Relaxed structures from a DFT study of these cases:
- an O vacancy with added H near the interface of amorphous HfO2 on amorphous SiO2
- an O vacancy near the interface of amorphous HfO2 on amorphous SiO2

They can include metastable forms and reference structures, such as a clean host or a free molecule. Learned potentials proposed many of the starting structures, and made any amorphous part.

A periodic cell (Hf40O149Si35, charge +2), relaxed in r2SCAN:
224
Lattice="11 0 0 0 11 0 0 0 24.3671" pbc="T T T"
O 7.06 3.703 0.081
Hf 8.109 7.36 0.117
Si 8.029 2.386 0.19
Hf 3.332 10.766 0.202
O 1.275 3.274 0.535
O 0.821 8.702 0.453
O 7.06 1.25 0.903
Hf 4.408 7.631 0.889
O 9.36 2.824 1.055
Hf 10.686 4.633 1.126
O 1.65 0.268 1.243
O 6.333 8.004 1.252
Hf 10.851 10.331 1.259
O 8.803 5.788 1.372
O 9.106 8.719 1.375
Hf 7.325 10.078 1.463
O 4.02 0.875 1.831
O 9.107 0.164 1.933
O 3.404 9.245 1.884
Hf 2.285 2.123 2.04
O 0.697 5.927 2.275
O 3.516 6.707 2.449
O 4.233 3.358 2.455
Hf 5.716 1.94 2.619
O 0.285 1.562 2.917
O 7.444 2.987 2.914
O 0.287 9.135 2.933
O 5.879 10.784 2.872
Hf 9.332 1.9 3.06
Hf 7.949 4.944 3.058
O 9.884 4.157 3.199
Hf 1.737 7.664 3.182
O 7.66 9.204 3.299
O 1.691 3.573 3.378
Hf 9.434 8.303 3.398
O 6.013 5.488 3.505
Hf 3.754 10.465 3.473
Hf 4.025 5.048 3.613
O 2.634 1.056 3.905
O 8.376 6.666 4.161
O 8.27 0.616 4.332
Hf 0.452 5.049 4.3
O 10.998 7.147 4.437
O 2.774 8.794 4.487
O 5.466 1.679 4.575
O 2.274 6.02 4.581
Hf 6.725 10.171 4.796
Hf 1.185 2.045 4.934
O 10.063 2.347 5.136
O 4.735 10.192 5.169
O 3.937 3.908 5.3
O 7.67 4.427 5.32
O 9.396 9.077 5.314
Hf 6.65 6.295 5.449
O 6.23 8.237 5.359
O 0.366 0.195 5.564
O 4.599 6.299 5.567
O 1.319 3.921 5.808
Hf 9.303 0.366 6.034
O 10.217 5.321 5.981
Hf 4.204 8.367 6.092
Hf 4.515 2.198 6.237
Hf 9.923 7.324 6.248
Hf 9.09 3.651 6.45
O 2.498 1.662 6.557
Hf 2.809 5.188 6.577
O 7.411 10.633 6.657
O 8.061 6.732 6.987
Hf 0.98 10.049 7.03
O 8.467 1.843 7.123
O 0.527 8.037 7.23
O 2.922 9.753 7.193
O 4.973 0.576 7.429
O 6.001 2.876 7.511
O 3.183 7.049 7.45
O 9.973 10.303 7.689
O 3.464 3.715 7.927
O 5.157 8.726 7.86
O 0.074 2.975 8.028
O 1.264 5.516 8.045
Hf 6.86 0.962 8.123
O 5.715 5.726 8.267
Hf 1.885 2.221 8.431
O 8.887 4.278 8.351
O 1.129 0.302 8.596
Hf 4.039 10.402 8.829
Hf 7.764 5.962 8.883
Hf 1.765 7.349 8.945
Hf 5.213 3.894 9.135
Hf 10.832 4.612 9.199
Hf 4.908 7.396 9.304
O 3.447 1.345 9.449
O 9.679 6.444 9.42
O 6.124 10.468 9.463
O 8.48 0.962 9.613
O 3.239 8.639 9.623
Hf 10.273 10.655 9.644
O 6.966 7.574 9.753
O 0.46 8.814 9.783
O 6.039 2.128 10.008
O 3.448 6.098 9.97
O 7.001 4.485 10.133
O 1.431 3.531 10.261
Hf 8.04 2.739 10.558
O 0.92 6.179 10.569
O 9.108 9.242 10.602
Hf 7.108 9.399 10.753
O 9.844 3.648 10.857
O 4.081 3.736 10.899
O 10.971 0.899 10.956
Hf 10.341 7.604 10.99
O 3.986 10.648 11.212
Hf 4.26 1.73 11.321
O 5.276 8.38 11.299
Hf 2.558 5.05 11.388
Hf 0.307 2.577 11.796
Si 4.278 9.362 12.121
O 8.742 6.846 12.197
O 2.434 1.967 12.284
O 7.29 10.638 12.256
O 7.981 2.189 12.417
O 0.348 7.819 12.695
O 5.492 1.552 12.836
O 2.991 8.684 12.891
Si 7.007 1.026 13.032
O 0.877 4.348 12.965
O 3.386 5.833 13.028
O 5.132 9.821 13.453
O 0.329 1.756 13.646
Si 1.891 1.457 13.749
Si 8.797 6.566 13.737
O 2.253 10.913 13.987
O 9.509 4.891 14.167
Si 2.47 9.382 14.247
O 5.223 7.348 14.328
Si 0.258 7.614 14.269
Si 0.252 4.696 14.412
Si 4.242 6.008 14.361
O 7.335 0.834 14.608
O 5.043 4.613 14.622
O 7.524 6.082 14.617
O 9.653 7.628 14.614
Si 5.351 8.889 14.736
O 2.72 2.291 14.835
O 0.747 6.171 14.807
O 1.215 8.717 14.978
Si 8.232 4.836 15.399
O 3.751 9.274 15.475
O 6.671 9.403 15.5
O 0.366 3.739 15.689
O 7.139 3.732 15.809
O 3.425 6.282 15.756
Si 7.474 10.843 15.842
Si 5.504 3.886 15.999
Si 3.253 2.012 16.325
O 4.808 2.457 16.314
O 9.021 10.797 16.334
O 9.165 5.196 16.625
O 2.984 0.452 16.697
O 0.122 1.363 16.828
Si 0.676 2.887 17.044
Si 3.385 9.952 17.043
O 6.7 0.398 17.143
O 5.041 4.84 17.24
Si 4.154 6.206 17.208
O 2.285 2.877 17.29
O 5.223 7.43 17.378
Si 9.845 0.6 17.497
O 2.374 8.973 17.786
O 4.692 9.963 17.887
Si 8.841 5.678 18.14
O 7.511 6.539 18.066
O 9.013 1.787 18.271
Si 6.141 10.453 18.312
O 10.983 3.483 18.38
O 3.06 6.445 18.367
Si 6.392 7.567 18.522
O 6.985 9.079 18.5
O 10.067 6.586 18.593
O 10.263 10.54 18.639
O 8.58 4.339 18.988
Si 2.562 7.869 19.003
Si 9.58 3.073 19.105
O 5.96 0.271 19.653
O 1.14 7.696 19.657
Si 10.633 7.26 19.938
O 5.861 7.149 19.986
O 3.601 8.395 20.138
Si 9.857 10.205 20.18
O 9.819 8.6 20.341
O 8.396 10.779 20.552
O 9.71 2.806 20.704
Si 7.016 0.566 20.822
O 7.216 2.154 20.847
Si 4.707 7.597 21.044
O 10.534 6.144 21.102
O 10.956 10.914 21.13
Si 8.404 2.875 21.674
O 3.957 6.317 21.673
O 7.905 4.359 22.05
O 5.43 8.568 22.143
O 6.322 0.072 22.179
O 1.118 7.513 22.528
Si 0.487 0.356 22.585
O 1.049 1.892 22.554
O 5.263 4.266 22.625
Si 10.759 6.573 22.654
O 2.662 4.131 22.754
Si 3.932 5.174 22.848
O 1.788 10.3 22.899
Si 6.151 9.728 23.028
O 8.58 2.041 23.06
O 9.515 7.438 23.147
Si 6.738 4.659 23.151
Si 2.036 2.815 23.474
O 6.805 6.199 23.545
Si 1.659 8.684 23.468
O 10.915 5.334 23.681
O 10.483 0.041 23.777
O 3.242 8.629 23.816
O 7.543 9.322 23.75
O 3.154 1.787 24.056
O 3.996 5.958 24.253
O 5.289 10.153 24.355

A periodic cell (Hf40O149Si35), relaxed in r2SCAN:
224
Lattice="11 0 0 0 11 0 0 0 24.3671" pbc="T T T"
O 7.035 3.714 0.061
Si 7.994 2.394 0.186
Hf 8.062 7.355 0.178
Hf 3.331 10.781 0.223
O 1.242 3.272 0.577
O 0.798 8.758 0.561
O 7.021 1.273 0.91
Hf 4.348 7.624 0.922
O 9.308 2.815 1.085
Hf 10.614 4.617 1.158
O 1.659 0.282 1.252
O 6.267 8.004 1.256
O 9.05 8.724 1.415
Hf 10.83 10.425 1.405
O 8.743 5.828 1.506
Hf 7.268 10.083 1.495
O 3.998 0.897 1.874
O 3.439 9.282 1.89
O 9.002 0.153 1.985
Hf 2.24 2.1 2.089
O 0.68 5.854 2.292
O 4.17 3.379 2.538
O 3.473 6.706 2.487
Hf 5.663 1.957 2.709
O 0.162 1.359 2.885
O 5.849 10.793 2.935
O 7.386 3.013 2.981
O 0.221 9.128 3.004
Hf 9.248 1.879 3.119
O 9.837 4.113 3.239
Hf 7.925 4.968 3.24
Hf 1.654 7.625 3.232
O 7.56 9.134 3.316
O 1.515 3.431 3.434
Hf 9.355 8.276 3.423
Hf 3.741 10.452 3.513
Hf 4.037 5.088 3.698
O 6.005 5.5 3.654
O 2.545 0.99 3.924
Hf 0.41 4.971 4.349
O 8.191 0.588 4.379
O 8.376 6.66 4.351
O 10.944 7.089 4.409
O 2.768 8.754 4.478
O 5.368 1.684 4.64
O 2.217 5.966 4.598
Hf 6.69 10.088 4.866
Hf 1.147 1.955 5.027
O 10.03 2.302 5.173
O 4.701 10.166 5.231
O 3.911 3.874 5.338
O 9.307 9.085 5.317
O 7.674 4.411 5.455
O 6.171 8.156 5.452
O 4.503 6.276 5.594
O 0.32 0.139 5.713
Hf 6.569 6.21 5.735
O 1.304 3.865 5.843
O 10.204 5.279 6.043
Hf 9.233 0.309 6.086
Hf 4.138 8.352 6.143
Hf 9.86 7.286 6.226
Hf 4.494 2.193 6.368
O 2.465 1.629 6.624
Hf 9.109 3.582 6.591
Hf 2.78 5.141 6.609
O 7.328 10.61 6.712
O 8.086 6.791 7.082
O 0.491 8.005 7.14
O 8.408 1.795 7.169
Hf 0.853 10.045 7.268
O 2.804 9.686 7.367
O 4.929 0.533 7.544
O 3.164 7.011 7.458
O 5.96 2.862 7.617
O 9.819 10.283 7.775
O 3.459 3.674 7.947
O 5.119 8.711 7.894
O 0.022 3.03 8
O 1.288 5.487 8.074
O 5.872 5.753 8.061
Hf 6.806 0.906 8.267
Hf 1.85 2.225 8.505
O 8.824 4.227 8.486
O 0.904 0.456 8.699
Hf 1.703 7.405 8.829
Hf 7.838 6.022 8.967
Hf 4.085 10.308 8.959
Hf 5.153 3.99 9.24
Hf 10.835 4.605 9.238
O 9.822 6.467 9.297
Hf 4.961 7.344 9.343
O 3.36 1.252 9.481
O 0.465 8.933 9.579
O 8.458 1.106 9.671
O 3.244 8.453 9.698
O 6.12 10.397 9.651
Hf 10.11 10.772 9.743
O 6.979 7.572 9.827
O 3.839 5.761 9.927
O 5.987 2.179 10.068
O 6.904 4.608 10.199
O 1.401 3.516 10.279
Hf 7.99 2.883 10.604
O 1.116 6.28 10.551
O 9.104 9.248 10.67
O 9.85 3.677 10.9
O 4.015 3.608 11.005
Hf 10.443 7.656 10.969
O 10.849 0.886 11.144
Hf 7.141 9.23 11.163
O 3.883 10.54 11.223
Hf 4.231 1.638 11.349
O 5.184 8.255 11.333
Hf 2.602 5.033 11.418
Hf 0.281 2.596 11.899
O 9.062 6.72 12.028
Si 4.204 9.259 12.134
O 7.387 10.827 12.25
O 2.386 1.847 12.293
O 7.86 2.387 12.467
O 0.38 8.113 12.629
O 5.43 1.517 12.894
O 1.003 4.343 12.97
O 3.423 5.894 12.998
O 2.966 8.62 12.975
Si 6.993 1.148 13.073
Si 8.21 7.41 13.293
O 5.161 9.776 13.38
Si 1.894 1.413 13.798
O 0.351 1.816 13.761
O 2.163 10.851 14.05
Si 10.996 7.741 14.148
O 9.592 4.243 14.219
O 7.686 6.083 14.19
O 9.42 8.032 14.345
Si 2.365 9.309 14.298
Si 0.182 4.652 14.38
Si 4.242 6.029 14.362
O 5.245 7.344 14.404
O 7.336 0.918 14.645
O 5.016 4.628 14.59
O 0.357 6.236 14.594
Si 5.385 8.904 14.704
O 2.817 2.234 14.821
O 1.105 8.643 15.008
Si 8.369 4.927 15.075
O 3.737 9.266 15.462
O 6.641 9.492 15.521
O 7.21 3.919 15.696
O 3.398 6.291 15.75
O 0.667 3.922 15.753
Si 5.605 3.954 15.947
Si 7.502 10.904 15.857
Si 3.378 2.029 16.311
O 4.927 2.501 16.275
O 9.062 10.863 16.331
O 9.14 5.512 16.382
O 3.093 0.474 16.703
O 0.196 1.448 16.794
Si 0.818 2.958 17.036
Si 3.426 9.954 17.018
O 6.759 0.422 17.197
O 5.07 4.873 17.202
Si 4.157 6.215 17.191
O 2.424 2.863 17.318
O 5.216 7.443 17.406
Si 9.923 0.674 17.464
O 2.393 9.005 17.787
Si 8.878 5.773 17.938
O 4.729 9.945 17.873
O 7.527 6.586 18.11
O 9.086 1.843 18.245
Si 6.157 10.459 18.325
O 0.104 3.506 18.394
O 3.06 6.456 18.358
O 10.1 6.628 18.535
Si 6.386 7.577 18.545
O 6.988 9.087 18.55
O 10.351 10.628 18.634
O 8.662 4.392 18.745
Si 9.645 3.156 19.032
Si 2.564 7.883 18.988
O 5.929 0.276 19.667
O 1.153 7.704 19.669
Si 10.627 7.284 19.9
O 5.845 7.154 20.012
O 3.594 8.41 20.137
Si 9.876 10.253 20.147
O 9.832 8.646 20.285
O 8.4 10.822 20.468
O 9.673 2.936 20.652
Si 7.021 0.582 20.799
O 7.205 2.17 20.836
O 10.503 6.2 21.101
Si 4.685 7.612 21.054
O 10.897 10.938 21.201
Si 8.383 2.929 21.642
O 3.918 6.341 21.695
O 7.84 4.399 22.017
O 6.382 0.067 22.175
O 5.396 8.592 22.157
O 1 1.902 22.607
O 5.214 4.284 22.632
O 1.046 7.531 22.624
Si 0.431 0.366 22.661
Si 10.686 6.589 22.673
O 2.611 4.141 22.777
Si 3.882 5.189 22.862
O 8.579 2.106 23.043
Si 6.147 9.739 23.035
O 1.734 10.31 22.952
Si 6.695 4.676 23.148
O 9.434 7.44 23.165
Si 2.003 2.822 23.514
O 6.762 6.206 23.573
Si 1.598 8.707 23.555
O 10.808 5.335 23.701
O 7.513 9.311 23.787
O 10.452 0.069 23.88
O 3.197 8.64 23.851
O 3.141 1.8 24.061
O 3.937 5.958 24.272
O 5.282 10.209 24.343

A periodic cell (Hf40O149Si35, charge -2), relaxed in r2SCAN:
224
Lattice="11 0 0 0 11 0 0 0 24.3671" pbc="T T T"
O 7.015 3.661 0.028
Si 8.023 2.372 0.128
O 3.897 5.806 0.059
Hf 7.961 7.41 0.147
Hf 3.228 10.742 0.293
O 1.082 3.309 0.598
O 0.788 8.601 0.562
O 7.081 1.211 0.825
O 9.309 2.832 1.04
Hf 4.296 7.566 0.958
Hf 10.511 4.713 1.121
O 8.637 5.78 1.303
O 6.199 8.087 1.259
Hf 10.737 10.215 1.284
O 1.458 0.26 1.367
O 9.005 8.713 1.451
Hf 7.362 10.162 1.549
O 3.909 0.872 1.896
O 3.499 9.323 1.854
O 9.126 0.232 2.026
Hf 2.178 2.158 2.108
O 0.529 5.968 2.303
O 4.114 3.325 2.381
O 3.327 6.75 2.498
Hf 5.623 1.964 2.648
O 7.369 2.96 2.872
O 5.886 10.883 2.892
Hf 7.72 4.965 3.003
O 0.155 9.163 3.042
O 0.246 1.812 3.096
Hf 9.282 1.997 3.158
O 9.742 4.218 3.193
Hf 1.575 7.664 3.298
O 1.788 3.762 3.387
O 5.784 5.458 3.372
O 7.667 9.345 3.414
Hf 3.755 4.971 3.548
Hf 3.66 10.51 3.537
Hf 9.362 8.33 3.683
O 2.546 1.124 3.985
O 8.175 6.687 4.003
Hf 0.285 5.109 4.357
O 2.709 8.87 4.434
O 8.287 0.713 4.472
O 10.929 7.153 4.547
O 5.378 1.811 4.598
O 2.167 6.082 4.64
Hf 6.698 10.285 4.896
Hf 1.121 2.151 5.067
O 7.453 4.463 5.193
O 4.71 10.264 5.161
O 9.923 2.551 5.296
O 3.841 4.023 5.306
Hf 6.566 6.393 5.422
O 6.19 8.343 5.363
O 0.229 0.35 5.624
O 9.248 8.925 5.612
O 4.576 6.369 5.721
O 1.206 4.028 5.829
O 10.024 5.38 6.015
Hf 4.17 8.43 6.162
Hf 9.218 0.612 6.273
Hf 4.46 2.381 6.313
Hf 8.782 3.844 6.51
Hf 2.737 5.308 6.637
O 2.459 1.808 6.652
Hf 9.795 7.273 6.765
O 7.362 10.797 6.762
O 7.77 6.598 7.033
O 2.899 9.887 6.996
Hf 0.969 10.184 7.046
O 0.551 8.247 7.302
O 4.868 0.713 7.376
O 8.383 2.03 7.382
O 3.057 7.156 7.479
O 5.93 3.009 7.606
O 5.043 8.822 7.882
O 10.041 10.566 7.854
O 3.438 3.828 7.997
O 1.165 5.607 7.969
O 0.14 2.92 8.174
Hf 6.667 1.09 8.259
O 8.903 4.505 8.387
Hf 1.973 2.345 8.646
O 1.448 0.251 8.696
O 5.621 5.871 8.759
O 9.688 6.908 8.789
Hf 3.795 10.567 8.75
Hf 1.651 7.426 9.023
Hf 10.789 4.628 9.174
Hf 7.738 6.16 9.239
Hf 5.205 3.992 9.398
Hf 4.837 7.639 9.504
O 5.81 10.654 9.462
O 6.943 7.982 9.597
O 3.108 8.875 9.576
O 3.497 1.45 9.689
O 8.276 0.726 9.774
Hf 10.365 10.604 9.829
O 0.471 8.864 10.031
O 7.127 4.36 10.14
O 6.03 2.178 10.167
O 3.188 6.436 10.172
O 1.451 3.652 10.378
O 0.592 6.139 10.389
Hf 8.074 2.632 10.698
O 9.118 9.317 10.744
Hf 7.129 9.761 10.662
O 9.841 3.628 10.839
O 10.946 1.029 10.994
O 4.046 3.915 11.047
O 8.607 6.465 11.236
Hf 10.293 7.62 11.244
O 5.273 8.69 11.266
Hf 4.286 1.889 11.618
Hf 2.334 5.43 11.671
O 4.111 10.905 11.82
Hf 0.344 2.704 11.911
O 7.167 10.874 12.254
Si 7.22 6.416 12.362
O 2.415 2.038 12.491
O 1.09 7.025 12.487
Si 4.492 9.495 12.455
O 8.075 2.262 12.588
O 3.158 8.778 13.029
O 5.588 1.834 13.125
O 0.887 4.406 13.104
O 3.526 5.982 13.15
Si 7.046 1.15 13.235
O 10.003 8.073 13.176
O 7.89 5.573 13.678
O 5.542 9.476 13.69
O 1.676 10.774 13.742
O 0.313 1.96 13.803
Si 1.797 1.361 13.875
Si 0.307 7.418 13.863
Si 6.686 8.299 13.92
Si 2.315 9.402 14.256
Si 4.456 6.038 14.448
Si 0.153 4.551 14.58
O 5.704 7.083 14.561
O 7.492 0.705 14.726
O 9.632 3.982 14.664
O 4.936 4.488 14.654
O 0.057 6.147 14.813
O 1.147 8.444 14.771
Si 8.297 4.831 15.032
O 7.7 9.041 15.035
O 2.795 1.753 15.073
O 3.283 9.682 15.494
Si 8.07 10.504 15.638
O 7.186 3.815 15.681
O 3.634 6.386 15.842
O 0.893 3.959 15.892
Si 5.594 3.807 15.961
O 9.634 10.863 16.006
O 5.032 2.315 16.285
O 8.636 5.873 16.266
Si 3.496 1.865 16.523
O 0.539 1.452 16.828
Si 3.551 9.944 17.035
O 7.496 10.6 17.148
Si 1.065 2.971 17.15
Si 10.225 0.626 17.312
O 5.088 4.685 17.253
Si 4.291 6.102 17.293
O 5.106 9.706 17.275
O 3.321 0.502 17.363
O 2.662 2.945 17.405
O 5.442 7.155 17.718
Si 8.892 5.789 17.852
O 2.663 8.971 17.96
O 9.296 1.744 18.075
Si 6.357 10.131 18.147
O 8.83 4.255 18.333
O 3.142 6.346 18.422
O 10.256 6.521 18.351
O 0.289 3.417 18.511
O 10.568 10.569 18.506
O 7.764 6.494 18.726
Si 9.742 3.074 18.897
Si 6.44 7.313 18.965
Si 2.682 7.781 19.053
O 6.808 8.878 19.07
O 6.087 0.325 19.199
O 1.223 7.603 19.655
Si 10.671 7.224 19.752
Si 9.977 10.217 19.976
O 9.876 8.607 20.07
O 8.526 10.874 20.221
O 3.678 8.277 20.252
O 5.812 6.781 20.358
Si 7.054 0.484 20.478
O 9.555 2.942 20.519
O 7.133 2.062 20.774
O 10.412 6.213 21.008
O 10.958 10.844 21.119
Si 4.644 7.445 21.258
Si 8.292 2.876 21.544
O 6.393 10.754 21.738
O 7.706 4.331 21.94
O 3.725 6.278 21.889
O 5.367 8.413 22.35
O 0.924 7.575 22.532
Si 0.381 0.266 22.615
O 0.896 1.824 22.642
Si 10.563 6.627 22.581
O 5.13 4.223 22.684
O 2.509 4.064 22.835
Si 6.067 9.764 22.939
O 8.577 2.106 22.966
Si 3.785 5.084 22.992
O 1.7 10.252 23.002
Si 6.631 4.632 23.132
O 9.306 7.481 23.085
Si 1.572 8.623 23.538
Si 1.839 2.784 23.578
O 10.731 5.399 23.635
O 6.707 6.158 23.584
O 7.385 9.433 23.843
O 10.346 10.888 23.766
O 3.148 8.516 23.875
O 5.056 10.492 23.963
O 2.951 1.805 24.224

A periodic cell (Hf40O149Si35, charge +1, net moment 1 μB), relaxed in r2SCAN:
224
Lattice="11 0 0 0 11 0 0 0 24.3671" pbc="T T T"
O 7.061 3.667 0.059
Hf 8.097 7.339 0.119
Si 8.046 2.363 0.18
Hf 3.308 10.733 0.238
O 0.818 8.643 0.408
O 1.269 3.28 0.537
O 7.093 1.213 0.889
Hf 4.392 7.605 0.916
O 9.369 2.807 1.038
Hf 10.665 4.634 1.134
O 6.321 7.992 1.242
Hf 10.844 10.246 1.208
O 1.599 0.253 1.256
O 8.778 5.767 1.347
O 9.107 8.697 1.371
Hf 7.351 10.068 1.473
O 4.011 0.84 1.835
O 9.169 0.156 1.945
O 3.406 9.238 1.88
Hf 2.318 2.136 2.045
O 0.684 5.926 2.268
O 4.303 3.311 2.373
O 3.496 6.682 2.464
Hf 5.745 1.899 2.606
O 0.336 1.773 2.927
O 7.461 2.958 2.896
O 0.296 9.1 2.915
O 5.884 10.76 2.855
Hf 9.351 1.915 3.067
Hf 7.931 4.929 3.062
O 9.873 4.156 3.181
Hf 1.724 7.614 3.235
O 7.672 9.199 3.297
O 1.965 3.715 3.351
Hf 9.445 8.294 3.423
O 5.978 5.45 3.496
Hf 3.721 10.466 3.494
Hf 3.943 4.946 3.565
O 2.614 1.065 3.894
O 8.356 6.661 4.127
O 8.262 0.601 4.315
Hf 0.511 4.986 4.295
O 10.976 7.133 4.463
O 2.767 8.809 4.498
O 5.471 1.666 4.562
O 2.303 6.042 4.63
Hf 6.725 10.177 4.788
Hf 1.149 2.128 4.921
O 9.987 2.291 5.16
O 4.734 10.21 5.171
O 4.034 3.951 5.322
O 7.659 4.427 5.298
O 6.235 8.253 5.346
O 9.391 9.062 5.334
Hf 6.625 6.298 5.411
O 0.359 0.221 5.558
O 4.613 6.35 5.643
O 1.442 3.929 5.883
Hf 9.294 0.378 6.031
O 10.238 5.285 6.008
Hf 4.214 8.391 6.105
Hf 4.529 2.204 6.227
Hf 9.943 7.296 6.258
Hf 9.073 3.659 6.439
O 2.539 1.663 6.551
Hf 2.855 5.229 6.588
O 7.397 10.643 6.655
O 8.048 6.708 6.968
Hf 0.977 10.081 7.018
O 8.464 1.845 7.15
O 0.53 8.06 7.243
O 2.918 9.773 7.199
O 4.977 0.591 7.437
O 6.013 2.879 7.524
O 3.2 7.091 7.505
O 9.976 10.325 7.695
O 5.162 8.764 7.87
O 0.071 2.987 8.042
O 3.485 3.741 7.951
Hf 6.864 0.963 8.127
O 1.271 5.547 8.07
O 5.695 5.735 8.305
Hf 1.904 2.257 8.376
O 8.878 4.283 8.356
O 1.136 0.325 8.594
Hf 4.019 10.431 8.826
Hf 7.752 5.971 8.869
Hf 1.759 7.377 8.96
Hf 5.218 3.894 9.141
Hf 10.83 4.629 9.187
Hf 4.894 7.42 9.297
O 9.665 6.466 9.415
O 3.438 1.376 9.453
O 6.112 10.488 9.482
O 8.479 0.964 9.63
O 3.235 8.677 9.646
Hf 10.28 10.671 9.643
O 6.96 7.592 9.747
O 0.454 8.835 9.809
O 6.038 2.137 10.031
O 3.427 6.145 10.003
O 7.01 4.494 10.142
O 1.429 3.558 10.268
Hf 8.045 2.752 10.554
O 0.899 6.2 10.586
O 9.101 9.257 10.6
Hf 7.103 9.411 10.75
O 9.844 3.665 10.864
O 4.08 3.76 10.911
O 10.964 0.901 10.979
Hf 10.325 7.617 10.988
O 3.972 10.674 11.224
Hf 4.26 1.752 11.317
O 5.272 8.394 11.307
Hf 2.545 5.068 11.383
Hf 0.311 2.593 11.781
Si 4.264 9.377 12.111
O 8.722 6.866 12.21
O 2.433 1.98 12.29
O 7.283 10.641 12.271
O 7.973 2.2 12.419
O 0.325 7.836 12.706
O 5.484 1.563 12.847
O 2.978 8.695 12.888
Si 6.999 1.038 13.028
O 0.871 4.36 12.97
O 3.367 5.841 13.042
O 5.113 9.83 13.454
O 0.323 1.779 13.648
Si 1.881 1.468 13.745
Si 8.784 6.58 13.745
O 2.234 10.922 13.995
O 9.5 4.897 14.169
Si 2.457 9.391 14.242
O 5.215 7.351 14.335
Si 0.245 7.624 14.276
Si 0.245 4.704 14.411
Si 4.232 6.011 14.362
O 7.327 0.848 14.61
O 5.036 4.616 14.624
O 7.516 6.086 14.628
O 9.641 7.634 14.633
Si 5.341 8.895 14.727
O 2.715 2.29 14.841
O 0.732 6.18 14.816
O 1.209 8.722 14.986
Si 8.227 4.834 15.394
O 3.741 9.277 15.475
O 6.663 9.408 15.493
O 0.367 3.751 15.693
O 7.134 3.728 15.803
O 3.42 6.279 15.763
Si 7.47 10.846 15.832
Si 5.5 3.883 15.994
Si 3.25 2.007 16.326
O 4.805 2.453 16.315
O 9.021 10.796 16.318
O 9.157 5.184 16.626
O 2.981 0.449 16.707
O 0.123 1.365 16.815
Si 0.677 2.889 17.038
Si 3.384 9.946 17.042
O 6.708 0.389 17.147
O 5.04 4.832 17.241
Si 4.152 6.198 17.211
O 2.285 2.874 17.293
O 5.218 7.423 17.385
Si 9.847 0.597 17.481
O 2.379 8.964 17.792
O 4.695 9.96 17.882
Si 8.836 5.668 18.139
O 7.503 6.525 18.068
O 9.017 1.782 18.259
Si 6.145 10.441 18.311
O 10.984 3.479 18.376
O 3.06 6.431 18.372
Si 6.386 7.554 18.527
O 6.983 9.064 18.501
O 10.06 6.582 18.584
O 10.271 10.533 18.616
O 8.579 4.328 18.987
Si 2.562 7.856 19.007
Si 9.582 3.065 19.1
O 1.135 7.679 19.645
O 5.966 0.256 19.653
Si 10.627 7.25 19.933
O 5.855 7.132 19.988
O 3.598 8.379 20.144
Si 9.873 10.202 20.162
O 9.822 8.598 20.324
O 8.414 10.78 20.53
O 9.719 2.795 20.695
Si 7.03 0.555 20.816
O 7.227 2.143 20.831
O 10.51 6.134 21.092
Si 4.707 7.585 21.055
O 10.984 10.909 21.097
Si 8.412 2.861 21.667
O 3.957 6.304 21.684
O 7.907 4.343 22.037
O 5.436 8.568 22.13
O 6.347 0.062 22.173
O 1.112 7.494 22.484
Si 0.498 0.329 22.57
O 1.051 1.869 22.561
O 5.265 4.248 22.611
Si 10.746 6.561 22.65
O 2.666 4.105 22.752
Si 3.933 5.152 22.856
O 1.796 10.271 22.884
O 8.592 2.021 23.044
Si 6.146 9.726 23.033
Si 6.739 4.637 23.143
O 9.504 7.432 23.139
Si 1.672 8.647 23.437
Si 2.026 2.801 23.492
O 6.804 6.177 23.528
O 10.908 5.324 23.668
O 10.469 10.984 23.73
O 3.246 8.587 23.81
O 7.535 9.313 23.757
O 3.135 1.772 24.088
O 4.002 5.928 24.263
O 5.266 10.164 24.331
